Simulation summary

r2SCAN meta-GGA gives F-43m 3C-SiC with 1.56% Tl occupancy of the Si site (7.6×10²⁰ cm⁻³) (periodic array of neutral dopants, at the undoped r2SCAN lattice, no spin-orbit coupling) (remark: not checked against measurements; its carriers are neither clearly free nor bound; the valence band edge is ill-defined) a computed mean in-gap impurity-band position ⟨EIB⟩ − E_VBM (minority spin) of 0.27 eV, a computed minority-spin in-gap impurity band minimum (energy above the VBM) of 0.14 eV, a computed highest energy of the dopant-induced gap band in the minority spin channel with respect to the VBM of 0.37 eV, an occupied fraction of the minority-spin impurity band in the gap of 52 %, a percentage thallium character of the dopant-induced in-gap band in the minority spin channel of 14 % and a percentage of the dopant-induced minority-spin band in the gap residing on the atoms next to thallium of 31 %.